[PBE] Co2Ni3Si10 in I4/mmm, -0.75% biaxial strain in the (001) plane: volume = 13 Å^3/atom